formula & system & functional & remark & quadrupole coupling C_Q of ⁷¹Ga [MHz] \\
\hline
amorphous InGaZnO4 of low density (4.75 g/cm³) & Ga atom (bonded to 4 O; 2.67 Å from the defect) at an O vacancy holding one H (charge +1; as H on metal; the missing O was bonded to 1 In and 2 Ga; nearest metals In at 2.0 Å, Ga at 2.7 Å, Ga at 2.9 Å, Zn at 3.2 Å and Zn at 3.3 Å) & LAK on r2SCAN geometries & such values missed their lab check; a learned potential made the glass; includes a lasting rearrangement of the glass & 27.3 \\